DFT results

Compound; Space group; System; Method; Result
Al1 Co6; No. 148; 1.5 GPa; PBEsol+DMFT; "largest lasting moment of a d shell in the paramagnet 1.038 μB; largest instantaneous moment of a d shell 1.660 μB; mass enhancement of the quasiparticles 3.311"
Cs1 F6 Ru1 Tl1; No. 216; -; PBEsol+DMFT; "largest lasting moment of a d shell in the paramagnet 1.847 μB; largest instantaneous moment of a d shell 2.082 μB"
Ir5 V1; No. 65; -; PBEsol+DMFT; "largest lasting moment of a d shell in the paramagnet 0.083 μB; largest instantaneous moment of a d shell 1.799 μB; mass enhancement of the quasiparticles 1.036"
Ba2CaNb3O9; P-3m1; -; PBEsol+DMFT; "largest lasting moment of a d shell in the paramagnet 0.172 μB; largest instantaneous moment of a d shell 1.493 μB; mass enhancement of the quasiparticles 1.220"
Cl6 Li1 Na2 Ti1; No. 164; -; PBEsol+DMFT; "largest lasting moment of a d shell in the paramagnet 0.992 μB; largest instantaneous moment of a d shell 1.390 μB"
Ni3Co3Ga2; Pmmm; +3.6% biaxial strain in the (001) plane; PBEsol+DMFT; "largest lasting moment of a d shell in the paramagnet 1.176 μB; largest instantaneous moment of a d shell 1.685 μB; mass enhancement of the quasiparticles 2.870"
Y2CoPt3Si4; P-4m2; -; PBEsol+DMFT; "largest lasting moment of a d shell in the paramagnet 0.551 μB; largest instantaneous moment of a d shell 1.468 μB; mass enhancement of the quasiparticles 1.583"
Pd4 W1; No. 87; -; PBEsol+DMFT; "largest lasting moment of a d shell in the paramagnet 0.014 μB; largest instantaneous moment of a d shell 0.769 μB; mass enhancement of the quasiparticles 1.028"
B4 Fe3 Mo1; No. 9; -; PBEsol+DMFT; "largest lasting moment of a d shell in the paramagnet 1.081 μB; largest instantaneous moment of a d shell 1.992 μB; mass enhancement of the quasiparticles 2.237"
Cl2 O1 Ru1; No. 71; -; PBEsol+DMFT; "largest lasting moment of a d shell in the paramagnet 0.037 μB; largest instantaneous moment of a d shell 1.506 μB; mass enhancement of the quasiparticles 1.181"
Ba2 Li3 Ni1 Si2; No. 156; -; PBEsol+DMFT; "largest lasting moment of a d shell in the paramagnet 0.112 μB; largest instantaneous moment of a d shell 0.935 μB; mass enhancement of the quasiparticles 1.180"
C1 Cr1 N2 Ta2; No. 139; -; PBEsol+DMFT; "largest lasting moment of a d shell in the paramagnet 1.415 μB; largest instantaneous moment of a d shell 2.231 μB"
Al3 Fe5; No. 71; -; PBEsol+DMFT; "largest lasting moment of a d shell in the paramagnet 2.065 μB; largest instantaneous moment of a d shell 2.442 μB"
Co1 Cu2; No. 164; biaxially strained by +1.5% in the (0001) plane; PBEsol+DMFT; "largest lasting moment of a d shell in the paramagnet 0.949 μB; largest instantaneous moment of a d shell 1.637 μB; mass enhancement of the quasiparticles 2.675"
Ir1 Ni5; No. 12; under uniaxial strain of +1.6% in the [001] direction; PBEsol+DMFT; "largest lasting moment of a d shell in the paramagnet 0.267 μB; largest instantaneous moment of a d shell 1.058 μB; mass enhancement of the quasiparticles 1.692"
FeNiSe; P-3m1; -; PBEsol+DMFT; "largest lasting moment of a d shell in the paramagnet 2.446 μB; largest instantaneous moment of a d shell 2.688 μB"
Co3 Ni4 Pd1; No. 25; -; PBEsol+DMFT; "largest lasting moment of a d shell in the paramagnet 1.277 μB; largest instantaneous moment of a d shell 1.756 μB; mass enhancement of the quasiparticles 2.714"
MgSc2Rh; P4/mmm; -; PBEsol+DMFT; "largest lasting moment of a d shell in the paramagnet 0.065 μB; largest instantaneous moment of a d shell 1.194 μB; mass enhancement of the quasiparticles 1.036"
Mo1 S8 Ti1 Zr2; No. 164; -; PBEsol+DMFT; "largest lasting moment of a d shell in the paramagnet 0.378 μB; largest instantaneous moment of a d shell 1.893 μB; mass enhancement of the quasiparticles 1.352"
Fe2 Pt7; No. 162; under uniaxial strain of +0.5% in the [0001] direction; PBEsol+DMFT; "largest lasting moment of a d shell in the paramagnet 2.823 μB; largest instantaneous moment of a d shell 2.977 μB"
Br6 Cs1 Ru1 Tl1; No. 119; -; PBEsol+DMFT; "largest lasting moment of a d shell in the paramagnet 1.740 μB; largest instantaneous moment of a d shell 2.136 μB"
Co4 Ga1 Sc5; No. 123; -; PBEsol+DMFT; "largest lasting moment of a d shell in the paramagnet 0.306 μB; largest instantaneous moment of a d shell 1.451 μB; mass enhancement of the quasiparticles 1.562"
Ni1 Pt1 Te10; No. 12; biaxially strained by +2% in the (001) plane; PBEsol+DMFT; "largest lasting moment of a d shell in the paramagnet 0.116 μB; largest instantaneous moment of a d shell 1.025 μB; mass enhancement of the quasiparticles 1.067"
Cu1 Ge1 O1 S1; No. 129; -; PBEsol+DMFT; "largest lasting moment of a d shell in the paramagnet 0.021 μB; largest instantaneous moment of a d shell 0.482 μB; mass enhancement of the quasiparticles 1.017"